compound	space group	case	functional	result
Ba₂FeRuO₆	Fm3̄m	-	r2SCAN+U	average volume per atom 13 Å³ per atom
C₂H₅LiS	P2₁/c	electron transport	HSE06 + spin-orbit coupling	S (900 K, doping 1e+18 cm⁻³) -630 μV/K; S (900 K, doping 1e+19 cm⁻³) -432 μV/K; S (900 K, doping 1e+20 cm⁻³) -240 μV/K; S (900 K, doping 1e+21 cm⁻³) -82 μV/K
SrAg₂Te₂	P3̄m1	-	r2SCAN + spin-orbit coupling	Sa (undoped, 600 K) -545 μV/K; Sa (undoped, 900 K) -360 μV/K; intrinsic Scc(600 K) -655 μV/K; intrinsic Scc(900 K) -392 μV/K
Ag₂CuTaS₄	Pmn2₁	-	r²SCAN	root-mean-square displacement of silver atoms along a at 298 K 0.221 Å; √⟨u_b²⟩ of Ag at 298 K 0.183 Å; root mean square atomic displacement (Ag, ∥ c, 298 K) 0.161 Å; root-mean-square displacement of copper atoms along a at 298 K 0.162 Å; √⟨u_b²⟩ of Cu at 298 K 0.160 Å; root mean square atomic displacement (Cu, ∥ c, 298 K) 0.144 Å